Q: What does r²SCAN give for Mn migration along the Σ5 (210)[001] symmetric tilt grain boundary in fcc Ir (remark: this method missed its lab check)?
A: The [001] diffusion activation energy, migration plus any defect formation is 2.72 eV, the [1-20] diffusion activation energy, migration plus any defect formation is 2.88 eV, the minimum activation energy over directions, referenced to bulk diffusion is -1.56 eV and the segregation-corrected activation energy difference, Qgb + E_seg − Q_bulk (easiest direction) is -1.67 eV.

Q: What does r²SCAN give for Cu migration along the Σ5 (310)[001] symmetric tilt grain boundary in fcc Rh (remark: this method missed its lab check; may depend on the cell's width)?
A: The [001] diffusion activation energy, migration plus any defect formation is 1.97 eV, the [1-30] diffusion activation energy, migration plus any defect formation is 1.44 eV, the minimum activation energy over directions, referenced to bulk diffusion is -2.00 eV and the segregation-corrected activation energy difference, Qgb + E_seg − Q_bulk (easiest direction) is -2.16 eV.

Task: estimate the RPBE result for grain boundary diffusion of Zn in bcc Mo along the Σ5(210)[001] symmetric tilt boundary (remark: the same calculation in r2SCAN missed its lab check; may depend on the cell's width).
Answer: [001] diffusion activation energy, migration plus any defect formation 2.44 eV, [1-20] diffusion activation energy, migration plus any defect formation 2.98 eV, minimum activation energy over directions, referenced to bulk diffusion -1.47 eV and segregation-corrected activation energy difference, Qgb + E_seg − Q_bulk (easiest direction) -2.00 eV

Q: What does RPBE give for F migration along the Σ5 (310)[001] symmetric tilt grain boundary in fcc Cu (remark: the same calculation in r2SCAN missed its lab check)?
A: The [001] diffusion activation energy, migration plus any defect formation is 0.50 eV, the [1-30] diffusion activation energy, migration plus any defect formation is 0.93 eV, the minimum activation energy over directions, referenced to bulk diffusion is -0.54 eV and the segregation-corrected activation energy difference, Qgb + E_seg − Q_bulk (easiest direction) is -1.48 eV.